Computed values

Task: estimate the DFT (r2SCAN) result for Ag2HgSnSe4 (Pmn21).
Answer: longest Ag–neighbour distance in the first coordination sphere 2.682 Å